Calculated properties

formula, symmetry, system, functional, remark, result
fluorinated hexagonal (wurtzite) ZnO(10-10) with a surface F density of 11.9 nm⁻², -, "O atom (bonded to H and C, and to Zn of the surface; donating an H bond to F) of intact adsorbed iPrOH, coverage 0.75 per nm²", r2SCAN on r2SCAN+rVV10 geometries, "the surface is metastable, as it has a lower form; a bond of the surface opens", "Bader charge of O (ground state) -1.21 e; Bader charge of O (with the core hole, counting its charge) -0.75 e; adsorbate's gain of Bader electrons with the core hole (which overstates the charge transfer) 0.18"
amorphous Ga2O3, -, "Ga atom (with a share of the trapped electrons; neighbours O at 1.92, 1.95 and 1.97 Å; H at 1.95 Å; nearest metal Ga at 2.48 Å; 1.46 Å from the defect) at an O vacancy holding one H (charge -1; as H on metal; the missing O was bonded to 3 Ga; nearest metals Ga at 1.5 Å, Ga at 1.8 Å, Ga at 2.2 Å, Ga at 3.3 Å and Ga at 3.4 Å)", r2SCAN meta-GGA, such values missed their lab check; a learned potential made the glass; metals trap two of the electrons, quadrupole coupling C_Q of ⁷¹Ga -23.2 MHz; field-gradient asymmetry η 0.47
polar o-ZrO2 co-doped with cation-site V (6.25%) and anion-site N (3.12%), -, "stress-free, one quasi-random Zr30V2O62N2 cell, lowest unconstrained path found for polarization reversal in 32 formula units", r2SCAN+rVV10, -, volume per cation site (at the transition state) 33.95 Å³; theoretical band gap (at the transition state) 2.62 eV
aluminum nitride AlN, -, "magnesium–carbon defect pair (Mg_Al–C_N), charge +1, spin 1/2, about C1 symmetry, nucleus: Mg with 3 N at 1.99 to 2.05 Å and 1 C at 2.37 Å, part of the defect, 2.37 Å from the atom with the most spin", r2SCAN on HSE06 geometries, this charge is never the stable one; the isotropic part lacks core polarization, isotropic ²⁵Mg hyperfine coupling a -4.26 MHz; axial ²⁵Mg hyperfine coupling b (A∥ = a + 2b) -1.58 MHz
pristine anatase TiO2(101), -, "N atom (bonded to 3 H, and to Ti of the surface) of intact adsorbed NH3, coverage 0.86 per nm²", PBEsol ΔSCF on r2SCAN+rVV10 geometries, not checked against measurements, core-level N 1s binding-energy shift (relative to N bonded to 3 H in gaseous NH3) 0.25 eV
substitutional Mn on a Si site at the C54 TiSi2(001)/Ru(0001) coincidence interface, -, "one solute atom per 0.79 nm², matched at 1:3 surface cells, rotated by 29.9°, Ru strained by 2% and 1.4%, with a the shortest axis and c the longest", r2SCAN meta-GGA, "not checked against measurements; an idealized interface, with no sites tried inside the Ru; the conductor would break within itself first", free-surface segregation energy from a substitutional site in bulk TiSi2 (negative if bound) (solute on the TiSi2 fracture surface) -1.63 eV
amorphous Ga-Zn oxide (Ga:Zn = 1:5), -, "Zn atom (bonded to 4 O; 3.92 Å from the defect) at interstitial H (charge +1; as a hydroxyl; nearest metals Zn at 2.3 Å, Zn at 2.3 Å, Zn at 2.5 Å, Zn at 2.6 Å and Zn at 2.6 Å)", HSE06 on r2SCAN geometries, such values missed their lab check; a learned potential made the glass, quadrupole coupling C_Q of ⁶⁷Zn 26.6 MHz
rutile SnO2, -, "vanadium dopant on a tin site, charge +1", r2SCAN + T-matrix, not checked against measurements; the defect's scattering is probably a little low; a charged defect's resonance can depend on the cell's size; the change in the bonds probably reaches beyond the atoms calculated, "lowest resonant phonon-scattering frequency (sharp or broad, from the scattering phase shifts) 2.2 THz"
α-cristobalite SiO2(101) slab with a surface F density of 4.9 atoms/nm², -, "surface Si atom (bonded to F and 3 O, and to N of the adsorbate; 1.2 Å below the adsorbate-free surface's top heavy atom) beside intact adsorbed SiMe2(NMe2)2, coverage 0.61 per nm²", HSE06 ΔSCF on r2SCAN+rVV10 geometries, "its lab check passed, but had no case like this", "core-level Si 2p3/2 binding energy (from the vacuum level of the adsorbate-free surface, calibrated to one measured line) 109.52 eV; core-level Si 2p3/2 binding-energy shift (relative to the substrate's own line) -0.33 eV"
"aminated monoclinic HfO2(001), with 3.8 bridging NH2 and 3.8 bridging OH per nm²", -, "N atom (in C8H25N4Sn; bonded to 2 C and Sn, and to Hf of the surface) of reacted Sn(NMe2)4 (turned into C8H25N4Sn (with H from the slab, on Hf and N)), coverage 0.95 per nm²", r2SCAN ΔSCF on r2SCAN+rVV10 geometries, "its lab check passed, but had no case like this; the surface is metastable, as it has a lower form; other products may be lower", "core-level N 1s binding energy (from the vacuum level of the adsorbate-free surface, calibrated to one measured line) 402.40 eV"
"zinc-blende ZnS(110), with one H2S for each top Zn, a third of them split into SH and H", -, "band of the wag of SH2 bonded to Zn (mixed with the rock of SH2 bonded to Zn; the higher in wavenumber of 2 such; one mode per cell) at the reacting site before the step S-H* + SiMe3(NMe2) → S-SiMe3* + HNMe2, 1.2 nm² cell", rev-vdW-DF2, -, harmonic wavenumber 616 cm-1
bulk MnCl2, R-3m, etch reaction MnCl2(s) + 2 iPrOH(g) → Mn(OiPr)2(g) + 2 HCl(g), ωB97M-V//r2SCAN+rVV10, only r2SCAN+rVV10 has a lab check's verdict, overall reaction energy per atom removed 4.32 eV